DFT results

Compound, Case, Functional, Remark, Result
zinc blende Al0.67Sc0.33N with Ca on 6.25% of the cation sites and compensating vacancies on 2.08% of the N sites, "stress-free, one quasi-random Al29Sc16Ca3N47 cell", GGA-PBEsol, not checked against measurements, a-axis length 4.587 Å
amorphous SiO2 with 4.1 OH per nm², "reaction O-SiH3* + H2O → O-SiH2(OH)* + H2 (co-reactant's ligand exchange; following O-H* + SiH3(NiPr2) → O-SiH3* + HNiPr2; the grafted Si is bonded to one O of the surface), 1.45 nm² cell", r2SCAN+rVV10, this method missed its lab check on barriers; one patch of a glass that a learned potential made, "activation barrier from the adsorbed state 1.08 eV; ETS relative to separated reactants 0.41 eV; energy barrier of the reverse surface reaction, from adsorbed products 1.77 eV"